Simulation summary

According to r2SCAN+U, La₂MgNiO₅ (Pnma, #62) has a largest atomic magnetic moment of 1.62 μ_B, a magnetisation μ_0M of 0.00 T and an energy advantage of parallel spin alignment over the best alternative arrangement of -112 meV per magnetic atom.
At the DFT (r2SCAN) level, CoS (P6₃mc, #186) shows a largest atomic magnetic moment of 2.18 μ_B, a magnetisation μ_0M of 0.00 T and an energy advantage of parallel spin alignment over the best alternative arrangement of -196 meV per magnetic atom.
According to DFT (r2SCAN), Heusler Rh₂MnSi has a largest atomic magnetic moment of 3.82 μ_B, a magnetisation μ_0M of 1.11 T, a spin polarization ratio at the Fermi energy (absolute value) of 88 % and an energy advantage of parallel spin alignment over the best alternative arrangement of 97 meV per magnetic atom.
According to r2SCAN+rVV10, Ag₂BiGeO₅ (P1̄, #2) has a largest atomic magnetic moment of 0.37 μ_B, a magnetisation μ_0M of 0.00 T and an energy advantage of parallel spin alignment over the best alternative arrangement of -24.5 meV per magnetic atom.
At the r2SCAN+rVV10 level, RuIrO₃(TeO₃) (P2₁, #4) shows a largest atomic magnetic moment of 0.75 μ_B, a magnetisation μ_0M of 0.00 T, a spin polarization ratio at the Fermi energy (absolute value) of 0.00 % and an energy advantage of parallel spin alignment over the best alternative arrangement of -57 meV per magnetic atom.
According to r2SCAN+U, MnFeF₅ (Pmma, #51) has a largest atomic magnetic moment of 4.06 μ_B, a magnetisation μ_0M of 0.00 T and an energy advantage of parallel spin alignment over the best alternative arrangement of -84.3 meV per magnetic atom.
At the DFT (r2SCAN) level, SrPbAc₂Ni₂Ru₂O₁₂ (P1̄, #2) (remark: the magnetic order is undecided) shows a largest atomic magnetic moment of 1.62 μ_B, a magnetisation μ_0M of 0.00 T and an energy advantage of parallel spin alignment over the best alternative arrangement of -6 meV per magnetic atom.
At the r2SCAN+rVV10 level, Fe₂Ga₂Te₅ (P4̄, #81) shows a largest atomic magnetic moment of 3.10 μ_B, a magnetisation μ_0M of 0.00 T, a spin polarization ratio at the Fermi energy (absolute value) of 0.00 % and an energy advantage of parallel spin alignment over the best alternative arrangement of -264 meV per magnetic atom.
According to DFT (r2SCAN), Mn₂Co₅Sn (Cmmm, #65) has a largest atomic magnetic moment of 3.45 μ_B, a magnetisation μ_0M of 1.74 T, a spin polarization ratio at the Fermi energy (absolute value) of 81 % and an energy advantage of parallel spin alignment over the best alternative arrangement of 152 meV per magnetic atom.
At the DFT (r2SCAN) level, Zn₂GaMoO₅ (P3m1, #156) shows a largest atomic magnetic moment of 1.69 μ_B, a magnetisation μ_0M of 0.00 T and an energy advantage of parallel spin alignment over the best alternative arrangement of -103 meV per magnetic atom.
According to r2SCAN+U, Cs23Ti12O35 (Cm) (remark: the magnetic order is undecided) has a largest atomic magnetic moment of 0.03 μ_B and a magnetisation μ_0M of 0.01 T.
According to DFT (r2SCAN), TaCrC (P4/nmm, #129) has a largest atomic magnetic moment of 2.65 μ_B, a magnetisation μ_0M of 0.00 T, a spin polarization ratio at the Fermi energy (absolute value) of 0.00 % and an energy advantage of parallel spin alignment over the best alternative arrangement of -267 meV per magnetic atom.
According to r2SCAN+U, BiNi₂ScO₆ (R3, #146) has a largest atomic magnetic moment of 1.68 μ_B, a magnetisation μ_0M of 0.00 T and an energy advantage of parallel spin alignment over the best alternative arrangement of -27 meV per magnetic atom.
At the DFT (r2SCAN) level, FeCoPt₂ (P4/mmm, #123) shows a largest atomic magnetic moment of 3.37 μ_B, a magnetisation μ_0M of 1.27 T, a spin polarization ratio at the Fermi energy (absolute value) of 34 % and an energy advantage of parallel spin alignment over the best alternative arrangement of 22.2 meV per magnetic atom.
According to r2SCAN+U+rVV10, Cr2Si4O11 (C2/m) has a largest atomic magnetic moment of 2.14 μ_B, a magnetisation μ_0M of 0.00 T and an energy advantage of parallel spin alignment over the best alternative arrangement of -202 meV per magnetic atom.
At the DFT (r2SCAN) level, ScMnSi (P6̄2m, #189) shows a largest atomic magnetic moment of 3.39 μ_B, a magnetisation μ_0M of 0.00 T, a spin polarization ratio at the Fermi energy (absolute value) of 0.00 % and an energy advantage of parallel spin alignment over the best alternative arrangement of -71 meV per magnetic atom.
At the r2SCAN+rVV10 level, CuZnCoFeS₄ (P222₁, #17) shows a largest atomic magnetic moment of 3.40 μ_B, a magnetisation μ_0M of 0.00 T and an energy advantage of parallel spin alignment over the best alternative arrangement of -264 meV per magnetic atom.
According to DFT (r2SCAN), V₂Pd₃Au (Cm, #8) has a largest atomic magnetic moment of 1.76 μ_B, a magnetisation μ_0M of 0.00 T and a spin polarization ratio at the Fermi energy (absolute value) of 0.00 %.
At the DFT (r2SCAN) level, V3ZnN (R-3m) shows a largest atomic magnetic moment of 1.02 μ_B, a magnetisation μ_0M of 0.00 T, a spin polarization ratio at the Fermi energy (absolute value) of 0.00 % and an energy advantage of parallel spin alignment over the best alternative arrangement of -30 meV per magnetic atom.
According to DFT (r2SCAN), Co₂O(SO₄) (C2/m, #12) has a largest atomic magnetic moment of 2.56 μ_B.
According to DFT (r2SCAN), Ga₂IrO₆ (P321, #150) has a largest atomic magnetic moment of 1.04 μ_B, a magnetisation μ_0M of 0.00 T and an energy advantage of parallel spin alignment over the best alternative arrangement of -88 meV per magnetic atom.
At the DFT (r2SCAN) level, BaMnSc₂S₅ (Pmc2₁, #26) shows a largest atomic magnetic moment of 4.15 μ_B, a magnetisation μ_0M of 0.00 T and an energy advantage of parallel spin alignment over the best alternative arrangement of -158 meV per magnetic atom.
At the DFT (r2SCAN) level, SrCr₃Si (P2₁/m, #11) shows a largest atomic magnetic moment of 2.92 μ_B, a magnetisation μ_0M of 0.01 T and a spin polarization ratio at the Fermi energy (absolute value) of 36 %.
At the r2SCAN+rVV10 level, AlTiSe₃ (Cmc2₁, #36) (remark: the magnetic order is undecided) shows a largest atomic magnetic moment of 0.90 μ_B, a magnetisation μ_0M of 0.06 T, a spin polarization ratio at the Fermi energy (absolute value) of 71 % and an energy advantage of parallel spin alignment over the best alternative arrangement of 0.0 meV per magnetic atom.
At the r2SCAN+rVV10 level, Gd2RuO5 (C2/m) (remark: the magnetic order is undecided) shows a largest atomic magnetic moment of 6.86 μ_B, a magnetisation μ_0M of 0.00 T and an energy advantage of parallel spin alignment over the best alternative arrangement of -6 meV per magnetic atom.
According to r2SCAN+U, BaMnTaO₅ (Pnma, #62) has a largest atomic magnetic moment of 3.26 μ_B, a magnetisation μ_0M of 0.00 T and an energy advantage of parallel spin alignment over the best alternative arrangement of -24 meV per magnetic atom.
At the DFT (r2SCAN) level, MnZr₃N₅ (P4/m, #83) shows a largest atomic magnetic moment of 3.21 μ_B, a magnetisation μ_0M of 0.00 T and an energy advantage of parallel spin alignment over the best alternative arrangement of -16 meV per magnetic atom.
According to DFT (r2SCAN), Y2MnNi3 (P-3m1) has a largest atomic magnetic moment of 3.42 μ_B, a magnetisation μ_0M of 0.00 T, a spin polarization ratio at the Fermi energy (absolute value) of 0.00 % and an energy advantage of parallel spin alignment over the best alternative arrangement of -124 meV per magnetic atom.
At the r2SCAN+U level, CaMnAl2O6 (P21/c) shows a largest atomic magnetic moment of 2.66 μ_B, a magnetisation μ_0M of 0.00 T and an energy advantage of parallel spin alignment over the best alternative arrangement of -3 meV per magnetic atom.
At the DFT (r2SCAN) level, Ba₃MgMn₆Cu₂As₆Te₂ (P3m1, #156) shows a largest atomic magnetic moment of 4.10 μ_B, a magnetisation μ_0M of 0.00 T and an energy advantage of parallel spin alignment over the best alternative arrangement of -273 meV per magnetic atom.
At the r2SCAN+U level, Cu₄Mn₃FeIn₈O₂₀ (Pm, #6) shows a largest atomic magnetic moment of 4.03 μ_B, a magnetisation μ_0M of 0.00 T and an energy advantage of parallel spin alignment over the best alternative arrangement of -56 meV per magnetic atom.
According to DFT (r2SCAN), Mn₃Si (P6₃/mmc, #194) has a largest atomic magnetic moment of 3.36 μ_B, a magnetisation μ_0M of 0.55 T, a spin polarization ratio at the Fermi energy (absolute value) of 21 % and an energy advantage of parallel spin alignment over the best alternative arrangement of -83.1 meV per magnetic atom. Experiment gives Mn3Si (D0_3, Fm-3m) an ordered moment of 1.72 μB (for Mn, 4.2 K, C site).